First-principles data

[r2SCAN meta-GGA] Sn2NiPtZr2 in R3m, ε_[1-100] = +1.5%, uniaxial (remark: doubtful): average electron effective mass = 0.91 mₑ
[GLLB-SC] ZnCd3Te2Se2 in Amm2, ε_[001] = -1.2%, uniaxial: average electron effective mass = 0.09 mₑ
[PBE+D3(BJ)] SnHf3S8 in P2/m (remark: doubtful): average electron effective mass = 0.41 mₑ
[TPSS] YAl3O6 in R3: average electron effective mass = 0.42 mₑ
[LAK] Sn5HfN8 in I-4: average electron effective mass = 0.17 mₑ
[revPBE] Bi2ZnTe4, two-dimensional structure: average electron effective mass = 0.24 mₑ
[DFT (PBE)] K4SbTaO6 in P3 (remark: doubtful): average electron effective mass = 1.68 mₑ
[r2SCAN meta-GGA] AlGaInN3 in P3m1, (0001)-plane biaxial strain: +1.5%: average electron effective mass = 0.18 mₑ